Simulation summary

| compound | symmetry | case | functional | remark | result |
|---|---|---|---|---|---|
| Cs3BAs2 | C2/c, no. 15 | - | r²SCAN | - | shear modulus (Hill average) 6.38 GPa; Young's modulus (Hill average) 16.70 GPa; Poisson's ratio (Hill average) 0.309; longitudinal speed of sound in a polycrystal 2.438 km/s; transverse speed of sound in a polycrystal 1.282 km/s; elastic Debye temperature 124.9 K |
| Cs3KNiO4 | Cm | - | DFT-LDA | - | net magnetic moment 0.22 μB/atom |
| intermetallic TaRh2(010) | Cmmm, no. 65 | 17.9 Å thick layer | optB88-vdW | - | surface energy 2.90 J/m2 |
| TaNb3As2P2 | C2 | - | r²SCAN | - | density of states within about 0.4 eV of the Fermi level 0.225 states/eV per atom |
| Ga4Al2N5P | R3, no. 146 | O(N) defect (site 3 of 3), site fraction 1/10 | N12-SX | - | calculated widest gap near the Fermi level 1.507 eV; calculated gap between filled and empty levels 0.481 eV; net spin moment of the cell 0.996 μB; largest spin moment on one atom 0.133 μB |
| Hf2TaS4Se2 | P3m1, no. 156 | neutral Se(Ta) defect, 36 atoms per supercell, pure elements as reference | r²SCAN | doubtful: it includes the strain energy of another functional's geometry | formation energy 3.63 eV |
| ordered NbCoSi0.75Ge0.25 | P-43m, no. 215 | - | MACE-MPA-0 (machine-learned potential) | - | transverse speed of sound in a polycrystal 3.474 km/s; elastic Debye temperature 465.3 K |
| ordered Cs0.4Li0.6Br | C2/m, no. 12 | Te(Br) defect (4-fold site), site fraction 1/15 | r²SCAN | - | net spin moment of the cell 1 μB; largest spin moment on one atom 0.463 μB |
| hafnium zinc nitride Hf3Zn3N | Fd-3m, no. 227 | Sb(Hf) defect, site fraction 1/12 | GGA-PBEsol | - | substitution energy 2.75 eV |
| MoIrAl | - | (001) film, about 11 Å thick ({10-10} on the underlying hexagonal axes), with Ru for the outermost Al | rev-vdW-DF2 | - | work function 5.17 eV |
| Tl3BO3 (thallium(I) orthoborate) | P63/m, no. 176 | Ga(B) defect, site fraction 1/4 | evGW@r2SCAN | - | calculated widest gap near the Fermi level 2.080 eV; calculated gap between filled and empty levels 2.080 eV |
| Au8Sn | I4/mmm | - | PBEsol+D3(BJ) | - | calculated band gap 0.00 eV |
| Sn3Ge4Se2Te5 | Cm, no. 8 | S(Te) defect (site 4 of 5), with 20% sulfur | PBE0-1/3 | doubtful | calculated widest gap near the Fermi level 0.931 eV; calculated gap between filled and empty levels 0.931 eV |
| titanium copper germanide Ti3Cu4Ge2 | P-62m, no. 189 | (10-10) slab, 21.2 Å thick layer | r2SCAN+rVV10 | - | work function 3.77 eV |
| intermetallic V5Cr4(110) | I4/mmm, no. 139 | 18.4 Å thick layer | PET-MAD-S 1.6 (machine-learned potential) | - | surface energy 3.14 J/m2 |
| Bi2Ge3O9 | P63/m, no. 176 | H(O) defect (next to 1 Ge), site fraction 1/18 | r2SCAN0 | - | calculated widest gap near the Fermi level 2.597 eV; calculated gap between filled and empty levels 2.584 eV; net spin moment of the cell 1 μB; largest spin moment on one atom 0.415 μB |